Computed values

We ran DFT (PBEsol) on Ni2Cu3Al2 [R3m] (-3% biaxial strain in the (0001) plane) (remark: doubtful) and found that its energy relative to the unstrained cell is 23.70 meV/atom and its mean in-plane stress, positive in tension is -10.39 GPa.
We ran DFT (r2SCAN) on tetragonal SrPbTi2O6 [No. 123] (under biaxial strain of -3% in the (001) plane) and found that its energy relative to the unstrained cell is 28.43 meV/atom and its mean in-plane stress, positive in tension is -13.02 GPa.
We ran PET-OMAD-S (machine-learned potential) on orthorhombic K2CuSb [No. 63] (under biaxial strain of -1% in the (001) plane) and found that its energy relative to the unstrained cell is 0.699 meV/atom and its mean in-plane stress, positive in tension is -0.354 GPa.
We ran EAM (force field) on purple plague (AuAl2) [No. 225] (+0.5% strain applied along the [111] axis) and found that its energy relative to the unstrained cell is -0.197 meV/atom and its uniaxial stress, positive in tension is -0.626 GPa.
We ran PET-OMAD-S (machine-learned potential) on a sheet of CdSnS3 (+1.5% biaxial strain in its plane) and found that its energy relative to the unstrained cell is 2.924 meV/atom and its mean in-plane stress, positive in tension is 1.206 N/m.
We ran EAM (force field) on trigonal ordered W0.5Mo0.5Al5 [No. 149] (+1% strain applied along the [1-100] axis) and found that its energy relative to the unstrained cell is 0.331 meV/atom and its uniaxial stress, positive in tension is 0.601 GPa.
We ran MACE-MPA-0 (machine-learned potential) on Nb2MoSi6 [C222] (-1.5% biaxial strain in the (001) plane) and found that its energy relative to the unstrained cell is 7.934 meV/atom and its mean in-plane stress, positive in tension is -6.182 GPa.
When tetragonal B2NAs [No. 115] (under biaxial strain of +0.5% in the (110) plane) is calculated with DFT (PBEsol), the energy relative to the unstrained cell is 0.598 meV/atom and the mean in-plane stress, positive in tension is 2.196 GPa.